an O vacancy holding one H in amorphous In-Mg oxide (In:Mg = 5:1), mean over sites
functional: r2SCAN
remark: a learned potential made the glass; not checked against measurements; only 6 of 12 sites gave a value; leaves out levels buried in the valence band, so may be too shallow; some of its traps are shallow in r2SCAN, and may ionise in a larger cell
occupied Kohn–Sham defect level relative to the CBM, q = -1: -0.08 eV

first transition state for cleavage of the Si-N bond in the silicon nitride cluster model Si(OH)₃-NHSi(NH₂)₃ by aqueous HF₂⁻, 3 further explicit waters, etchant at 1 mol/L, associative path; at this point: Si-F forms
functional: ωB97M-V/SMD//B3LYP-D4
Si-N Wiberg bond order (bond to the leaving group): 0.55
intrinsic atomic orbital (IAO) charge on the Si center: 1.89 e
q_IAO(leaving N): -0.99 e
Wiberg bond index (WBI) for the incipient Si–F bond: 0.18

1,3-cyclohexadiene on the Mo(110) surface with 10.7 CO/nm² preadsorbed, 1.12 nm² cell, chd: 1,3-cyclohexadiene
functional: rev-vdW-DF2
remark: this method missed its lab check on clean surfaces; it binds differently on the clean surface
ΔE_ads relative to the clean surface (positive = weaker adsorption): 2.11 eV

HfO₂(1̄11) (monoclinic, hydroxylated, 2.3 terminal OH nm⁻² + 2.3 bridging OH nm⁻²), C atom (bonded to 3 H and N; one of 8 alike) of intact adsorbed Sn(NMe2)4, surface concentration Γ = 0.76 nm⁻²
functional: r2SCAN ΔSCF on r2SCAN+rVV10 geometries
remark: its lab check passed, but had no case like this; at best metastable, as a reacted form is lower
C 1s binding energy (referenced to the vacuum level of the adsorbate-free surface, calibrated to one measured line): 290.40 eV